hybrid DFT (HSE06) gives Mo2NiPt (P2/m) (4 + 4 superlattice) a near-Fermi-level density of states (DOS, window half-width ≈ 0.4 eV) of 0.526 states/eV per atom.